Computed values

BaTiO3 (P21/m)
functional: hybrid DFT (HSE06)
unit-cell edge length a: 5.684 angstrom
length of lattice vector b: 5.339 angstrom
c-axis lattice parameter: 6.710 angstrom
crystal density: 4.022 g/cm3
average distance from each atom to its closest neighbor: 1.982 angstrom
lattice parameter β (conventional cell): 109.0 °
expt.: BaTiO3 (P4mm): density 6.02 g/cm³ (300 K)

CsBiSTe (11-20) surface (R3m), 6.5 Å slab
functional: HLE17
E_vac − E_CBM: 4.20 eV

CrMoC (Ima2)
functional: DFT (PBEsol)
calculated energy band gap: 0.00 eV

Sr2Pt4Ga3Si (C222), Ge at the Ga position (GeGa) (4-fold site), 1 out of 9
functional: optB88-vdW
remark: doubtful: it includes the strain energy of another functional's geometry
substitution energy: 0.39 eV

Ge2MnSe4 (R-3m)
functional: DFT (r2SCAN)
electronic DOS in a window of about ±0.4 eV centered on the Fermi energy: 0.340 states/eV per atom
DOS spin polarization near EF: 42.48 %
max. atomic spin moment ms: 3.939 μB

HgBi2 (10-10) surface (P-3m1), 11.7 Å slab
functional: hybrid DFT (HSE06)
remark: doubtful: it includes the strain energy of another functional's geometry
surface energy σ: 0.44 J/m^2

TaPtSSe3 (P3m1), Sb at the Se position (SbSe) (site 3 of 3), 1 out of 12
functional: HSE06+D3(BJ)
electronic DOS in a window of about ±0.4 eV centered on the Fermi energy: 0.368 states/eV per atom

Sn4Si4C5Ge3 (P1), neutral Si antisite on the C site (SiC) (site 3 of 5), periodic cell with 32 atoms
functional: DFT (PBEsol)
mean outward NN displacement Δr around the defect: 0.022 angstrom
maximum change in position of a host atom: 0.614 angstrom